Computed values

[HSE06] Ag5 Sn1 (R32): near-Fermi-level density of states (DOS, window half-width ≈ 0.4 eV) = 0.250 states/eV per atom
[r2SCAN+rVV10] Al5 Nb1 Ni1 Ru5 (I-4m2), neutral V(Al) (site 2 of 3), 24-site supercell: near-Fermi-level density of states (DOS, window half-width ≈ 0.4 eV) = 0.555 states/eV per atom
[LDA] C5 Ge2 Si7 (Imm2), P(Ge), 1 out of 4: near-Fermi-level density of states (DOS, window half-width ≈ 0.4 eV) = 0.105 states/eV per atom
[r2SCAN+rVV10+SOC] V2Al3 (P4/m), In substituting for Al (next to 6 Al and 6 V), 1 in 18: near-Fermi-level density of states (DOS, window half-width ≈ 0.4 eV) = 0.645 states/eV per atom
[HISS] Al2 Fe1 Mn1 Rh2 Ti2 (P-4m2), neutral V(Al), 32-site supercell: near-Fermi-level density of states (DOS, window half-width ≈ 0.4 eV) = 0.178 states/eV per atom, spin polarization near the Fermi level = -13.22 %, net magnetic moment of the simulation cell (spin only) = 6.919 μ_B, largest atomic spin magnetic moment = 4.116 μ_B
[r2SCAN] Al3 Cu1 Ti4 (P3m1), In(Al) (next to 9 Al and 3 Cu), 1 out of 12: near-Fermi-level density of states (DOS, window half-width ≈ 0.4 eV) = 0.813 states/eV per atom
[PBEsol] Mg2PtGaO6 (R3), Si substituting for Ga, 1 in 4: near-Fermi-level density of states (DOS, window half-width ≈ 0.4 eV) = 0.381 states/eV per atom
[PBEsol] Au1 La2 Mn1 N1 (P4/mmm), neutral V(N), 30-site supercell: near-Fermi-level density of states (DOS, window half-width ≈ 0.4 eV) = 0.867 states/eV per atom, spin polarization near the Fermi level = -21.83 %, net magnetic moment of the simulation cell (spin only) = 8.621 μ_B, largest atomic spin magnetic moment = 2.728 μ_B
[HSE06] Ag7 Au3 In2 (P3m1), Pb(Ag) (site 1 of 7), 1 out of 28 (remark: doubtful: the cells may differ in a second way, such as a distortion that only some of them made, so their differences needn't come from the stated change): near-Fermi-level density of states (DOS, window half-width ≈ 0.4 eV) = 0.283 states/eV per atom
[SG4] Ge6 Nb2 Ti1 (C222): near-Fermi-level density of states (DOS, window half-width ≈ 0.4 eV) = 0.323 states/eV per atom
[PBEsol] Au, Si(Au), 1 out of 27: near-Fermi-level density of states (DOS, window half-width ≈ 0.4 eV) = 0.322 states/eV per atom
[r2SCAN] Pd2 Ta1 (Fmmm): near-Fermi-level density of states (DOS, window half-width ≈ 0.4 eV) = 0.469 states/eV per atom, VRH shear modulus G = 61.55 GPa, VRH-averaged elastic modulus E = 169.2 GPa, Poisson's ratio (Voigt–Reuss–Hill average) = 0.375, longitudinal acoustic velocity (polycrystalline average) = 4.717 km s⁻¹, polycrystalline transverse sound velocity = 2.111 km s⁻¹